Computed values

C15 LaCo₂ (Fd3̄m) was studied in rMS-RPBEl, where its magnetic moment per atom equals 0.50 μB/atom.
A neutral S vacancy defect (Vac_S) (site 1 of 7) in NbW₃S₇Te (P3m1) (calculated in a cell of 36 atoms) was studied in r²SCAN+D3(BJ), where its N(E) within ~0.4 eV of EF equals 0.231 states/eV per atom.